Simulation summary

* cubic diindium trioxide, Co interstitial (Co_i): r2SCAN with HSE06 band edges (remark: a lower state may be missing; less sure for a partly filled d or f shell; the host's gap may be too narrow) (2+/+) CTL above the VBM 2.29 eV, (2+/+) CTL below the CBM 0.32 eV
* rhombohedral diantimony tritelluride (space group R-3m, no. 166), N on the Te site (NTe), Wyckoff 6c, CN = 3 (Sb), d_avg = 3.00 Å: r2SCAN+rVV10 with HSE06 band edges + a hydrogenic model with r2SCAN's band mass (remark: an unsure finite-size correction; spin-orbit coupling matters here, and is left out; this method missed its lab check) acceptor ionization energy (0/-) 0.00 eV, (0/-) CTL below the CBM 0.43 eV
* anatase TiO2 (space group I41/amd), interstitial Pd: G₀W₀@r2SCAN + r2SCAN relaxation energies (remark: a lower state may be missing; less sure for a partly filled d or f shell; the host's gap is unsure; not converged with the cell's size; not checked against measurements) (+/0) CTL above the VBM 3.18 eV
* zincblende gallium monoarsenide, Pd on the Ga site (PdGa): DD-RSH-CAM (remark: spin-orbit coupling matters here, and is left out; a charge may not be stable; less sure for a partly filled d or f shell; a lower state may be missing) (+/0) CTL above the VBM 0.28 eV, donor ionization energy (+/0) 1.29 eV, acceptor ionization energy (0/-) 0.64 eV, (0/-) CTL below the CBM 0.93 eV, (-/2-) CTL above the VBM 1.17 eV, (-/2-) CTL below the CBM 0.40 eV
* rutile magnesium difluoride (space group P4_2/mnm, no. 136), As on the Mg site (AsMg): r2SCAN with HSE06 band edges (remark: the host's gap may be too narrow) (+/0) CTL above the VBM 6.08 eV, donor ionization energy (+/0) 3.38 eV, acceptor ionization energy (0/-) 7.51 eV, (0/-) CTL below the CBM 1.95 eV, (-/2-) CTL above the VBM 8.14 eV, (-/2-) CTL below the CBM 1.33 eV
* CuAu-ordered GaAlAs2 (space group P-4m2), Sb on Al's site, an ordered alloy: HSE06 (2+/+) CTL above the VBM 0.93 eV, (2+/+) CTL below the CBM 0.91 eV, (+/0) CTL above the VBM 1.33 eV, donor ionization energy (+/0) 0.52 eV
* wurtzite gallium mononitride, Na on the Ga site (NaGa), M_tot = 2 μ_B at q = 0, M_tot = 1 μ_B at q = -1: HSE06 acceptor ionization energy (0/-) 0.86 eV, (0/-) CTL below the CBM 2.35 eV
* ordered Hf0.5Zr0.5O2 (space group Cmmm, no. 65), Fe on the Hf site (FeHf): HSE06 (remark: less sure for a partly filled d or f shell; a charge may not be stable; the carriers may be the host's own; the host's gap may be too narrow; this method missed its lab check) (2+/+) CTL above the VBM 0.43 eV, (2+/+) CTL below the CBM 4.89 eV
* 4H-SiC (space group P63mc), O on C's site, in its lowest form at each charge: r²SCAN (remark: not checked against measurements) (2+/+) CTL above the VBM 1.62 eV, pressure coefficient of the (+2/+1) charge transition level with respect to the valence band edge 16 meV/GPa, pressure coefficient of the (+2/+1) transition level relative to the conduction band, as depth below the CBM -14 meV/GPa
* α-quartz germanium(IV) oxide (space group P3_121, no. 152), B on the Ge site (BGe): HSE06 (remark: the host's gap may be too narrow; not checked against measurements) acceptor ionization energy (0/-) 2.13 eV, (0/-) CTL below the CBM 3.72 eV
* tetragonal lead(II) titanate, W on the Ti site (WTi): HSE06 (remark: spin-orbit coupling matters here, and is left out; a less sure level; less sure for a partly filled d or f shell; the host's gap is unsure) (2+/+) CTL above the VBM 2.33 eV, (2+/+) CTL below the CBM 0.81 eV, (+/0) CTL above the VBM 2.98 eV, donor ionization energy (+/0) 0.16 eV
* ZrO2 (space group P42/nmc), Nb on Zr's site: r2SCAN with HSE06 band edges (remark: less sure for a partly filled d or f shell; the host's gap may be too narrow; this method missed its lab check) (+/0) CTL above the VBM 4.24 eV, donor ionization energy (+/0) 1.47 eV, acceptor ionization energy (0/-) 4.65 eV, (0/-) CTL below the CBM 1.05 eV